According to r²SCAN with spin–orbit coupling, electrons in Al6Ge5 (space group R-3c, No. 167) (remark: The undoped crystal's own electrons and holes change the coefficient by 10 μV/K or more up to 10¹⁸ per cm³ at 600 K and up to 10¹⁹ at 900 K, and the second set's often at heavier doping and lower temperature too. Those values hang on the gap, and on giving electrons and holes the same relaxation time. r2SCAN usually makes a gap too narrow. HSE06 gives these bands a gap of 0.78 eV) has a Seebeck coefficient α for a doping density of 1e+18/cm³ at 600 K of -618 μV K⁻¹, a Seebeck coefficient α for a doping density of 1e+19/cm³ at 600 K of -456 μV K⁻¹, a Seebeck coefficient α for a doping density of 1e+20/cm³ at 600 K of -265 μV K⁻¹ and a Seebeck coefficient α for a doping density of 1e+21/cm³ at 600 K of -102 μV K⁻¹. At the r²SCAN with spin–orbit coupling level, holes in AgCd2InSe4 (space group I-42m, No. 121) (remark: The undoped crystal's own electrons and holes change the coefficient by 10 μV/K or more up to 10¹⁹ per cm³ at 900 K, and the second set's often at heavier doping and lower temperature too. Those values hang on the gap, and on giving electrons and holes the same relaxation time. r2SCAN usually makes a gap too narrow. HSE06 gives these bands a gap of 1.13 eV) shows a Seebeck coefficient α for a doping density of 1e+18/cm³ at 600 K of 607 μV K⁻¹, a Seebeck coefficient α for a doping density of 1e+19/cm³ at 600 K of 419 μV K⁻¹, a Seebeck coefficient α for a doping density of 1e+20/cm³ at 600 K of 239 μV K⁻¹ and a Seebeck coefficient α for a doping density of 1e+21/cm³ at 600 K of 107 μV K⁻¹. According to HSE06 with spin–orbit coupling, holes in BaNbVO6 (space group P3, No. 143) has a Seebeck coefficient α for a doping density of 1e+18/cm³ at 600 K of 769 μV K⁻¹, a Seebeck coefficient α for a doping density of 1e+19/cm³ at 600 K of 571 μV K⁻¹, a Seebeck coefficient α for a doping density of 1e+20/cm³ at 600 K of 377 μV K⁻¹ and a Seebeck coefficient α for a doping density of 1e+21/cm³ at 600 K of 205 μV K⁻¹. At the r²SCAN with spin–orbit coupling level, electrons in Ga(IO3)3 (space group P63, No. 173) shows a Seebeck coefficient α for a doping density of 1e+18/cm³ at 600 K of -698 μV K⁻¹, a Seebeck coefficient α for a doping density of 1e+19/cm³ at 600 K of -500 μV K⁻¹, a Seebeck coefficient α for a doping density of 1e+20/cm³ at 600 K of -302 μV K⁻¹ and a Seebeck coefficient α for a doping density of 1e+21/cm³ at 600 K of -108 μV K⁻¹. According to HSE06, electrons in PrRhGe3 (space group I4mm, No. 107) has a Seebeck coefficient α for a doping density of 1e+18/cm³ at 600 K of 0 μV K⁻¹, a Seebeck coefficient α for a doping density of 1e+19/cm³ at 600 K of 0 μV K⁻¹, a Seebeck coefficient α for a doping density of 1e+20/cm³ at 600 K of 0 μV K⁻¹ and a Seebeck coefficient α for a doping density of 1e+21/cm³ at 600 K of 0 μV K⁻¹. At the r²SCAN with spin–orbit coupling level, electrons in LiGaSi (space group F-43m, No. 216) (remark: The undoped crystal's own electrons and holes change the coefficient by 10 μV/K or more up to 10¹⁹ per cm³ at 600 K and up to 10²⁰ at 900 K, and the second set's often at heavier doping and lower temperature too. Those values, of which some even have their sign reversed, hang on the gap, and on giving electrons and holes the same relaxation time. r2SCAN usually makes a gap too narrow. HSE06 gives these bands a gap of 0.54 eV) shows a Seebeck coefficient α for a doping density of 1e+18/cm³ at 600 K of 39 μV K⁻¹, a Seebeck coefficient α for a doping density of 1e+19/cm³ at 600 K of -268 μV K⁻¹, a Seebeck coefficient α for a doping density of 1e+20/cm³ at 600 K of -194 μV K⁻¹ and a Seebeck coefficient α for a doping density of 1e+21/cm³ at 600 K of -82 μV K⁻¹. At the HSE06 with spin–orbit coupling level, electrons in GaGeAsSe (space group P3m1, No. 156) shows a Seebeck coefficient α for a doping density of 1e+18/cm³ at 600 K of -595 μV K⁻¹, a Seebeck coefficient α for a doping density of 1e+19/cm³ at 600 K of -399 μV K⁻¹, a Seebeck coefficient α for a doping density of 1e+20/cm³ at 600 K of -218 μV K⁻¹ and a Seebeck coefficient α for a doping density of 1e+21/cm³ at 600 K of -84 μV K⁻¹. According to r²SCAN with spin–orbit coupling, holes in TiCoRuAl (space group F-43m, No. 216) (remark: The undoped crystal's own electrons and holes change the coefficient by 10 μV/K or more up to 10¹⁹ per cm³ at 300 K, up to 10²⁰ at 600 K and up to 10²⁰ at 900 K, and the second set's often at heavier doping and lower temperature too. Those values hang on the gap, and on giving electrons and holes the same relaxation time. HSE06 gives these bands a gap of 0.80 eV) has a Seebeck coefficient α for a doping density of 1e+18/cm³ at 600 K of 6 μV K⁻¹, a Seebeck coefficient α for a doping density of 1e+19/cm³ at 600 K of 34 μV K⁻¹, a Seebeck coefficient α for a doping density of 1e+20/cm³ at 600 K of 143 μV K⁻¹ and a Seebeck coefficient α for a doping density of 1e+21/cm³ at 600 K of 61 μV K⁻¹. According to r²SCAN with spin–orbit coupling, electrons in BaIn2 (space group Imma, No. 74) (remark: The undoped crystal's own electrons and holes change the coefficient by 10 μV/K or more up to 10²⁰ per cm³ at 300 K, up to 10²¹ at 600 K and up to 10²¹ at 900 K, and the second set's often at heavier doping and lower temperature too. Those values, of which some even have their sign reversed, hang on the overlap, and on giving electrons and holes the same relaxation time. r2SCAN can close a real gap. HSE06 gives these bands no gap) has a Seebeck coefficient α for a doping density of 1e+18/cm³ at 600 K of 2 μV K⁻¹, a Seebeck coefficient α for a doping density of 1e+19/cm³ at 600 K of 2 μV K⁻¹, a Seebeck coefficient α for a doping density of 1e+20/cm³ at 600 K of 1 μV K⁻¹ and a Seebeck coefficient α for a doping density of 1e+21/cm³ at 600 K of -11 μV K⁻¹. At the HSE06 with spin–orbit coupling level, electrons in SrGa2As2 (space group P2/m, No. 10) shows a Seebeck coefficient α for a doping density of 1e+18/cm³ at 600 K of -413 μV K⁻¹, a Seebeck coefficient α for a doping density of 1e+19/cm³ at 600 K of -243 μV K⁻¹, a Seebeck coefficient α for a doping density of 1e+20/cm³ at 600 K of -159 μV K⁻¹ and a Seebeck coefficient α for a doping density of 1e+21/cm³ at 600 K of -76 μV K⁻¹. At the HSE06 with spin–orbit coupling level, electrons in Mg2ScO2(BO3) (space group Pbam, No. 55) shows a Seebeck coefficient α for a doping density of 1e+18/cm³ at 600 K of -718 μV K⁻¹, a Seebeck coefficient α for a doping density of 1e+19/cm³ at 600 K of -520 μV K⁻¹, a Seebeck coefficient α for a doping density of 1e+20/cm³ at 600 K of -324 μV K⁻¹ and a Seebeck coefficient α for a doping density of 1e+21/cm³ at 600 K of -145 μV K⁻¹. According to HSE06, holes in double perovskite Ba2SmSbO6 has a Seebeck coefficient α for a doping density of 1e+18/cm³ at 600 K of 821 μV K⁻¹, a Seebeck coefficient α for a doping density of 1e+19/cm³ at 600 K of 623 μV K⁻¹, a Seebeck coefficient α for a doping density of 1e+20/cm³ at 600 K of 425 μV K⁻¹ and a Seebeck coefficient α for a doping density of 1e+21/cm³ at 600 K of 228 μV K⁻¹. At the r²SCAN with spin–orbit coupling level, holes in CdIn2Se4 (space group I-42m, No. 121) shows a Seebeck coefficient α for a doping density of 1e+18/cm³ at 600 K of 617 μV K⁻¹, a Seebeck coefficient α for a doping density of 1e+19/cm³ at 600 K of 422 μV K⁻¹, a Seebeck coefficient α for a doping density of 1e+20/cm³ at 600 K of 243 μV K⁻¹ and a Seebeck coefficient α for a doping density of 1e+21/cm³ at 600 K of 107 μV K⁻¹. According to HSE06 with spin–orbit coupling, electrons in Cs2TlBiF6 (space group Fm-3m) has a Seebeck coefficient α for a doping density of 1e+18/cm³ at 600 K of -482 μV K⁻¹, a Seebeck coefficient α for a doping density of 1e+19/cm³ at 600 K of -287 μV K⁻¹ and a Seebeck coefficient α for a doping density of 1e+20/cm³ at 600 K of -118 μV K⁻¹. At the HSE06 with spin–orbit coupling level, electrons in GaAlAsP (space group R3m) shows a Seebeck coefficient α for a doping density of 1e+18/cm³ at 600 K of -591 μV K⁻¹, a Seebeck coefficient α for a doping density of 1e+19/cm³ at 600 K of -394 μV K⁻¹, a Seebeck coefficient α for a doping density of 1e+20/cm³ at 600 K of -206 μV K⁻¹ and a Seebeck coefficient α for a doping density of 1e+21/cm³ at 600 K of -81 μV K⁻¹. At the r²SCAN with spin–orbit coupling level, electrons in B2O3-I shows a Seebeck coefficient α for a doping density of 1e+18/cm³ at 600 K of -735 μV K⁻¹, a Seebeck coefficient α for a doping density of 1e+19/cm³ at 600 K of -537 μV K⁻¹, a Seebeck coefficient α for a doping density of 1e+20/cm³ at 600 K of -340 μV K⁻¹ and a Seebeck coefficient α for a doping density of 1e+21/cm³ at 600 K of -158 μV K⁻¹.